First-principles data

Q: What does OFR2 give for Pd5Pt3Te12 [#6] (remark: doubtful: it includes the strain energy of another functional's geometry)?
A: The energy of mixing from Pt2Te3 and Pd2Te3 in the R-3m structure is 8.927 meV/atom.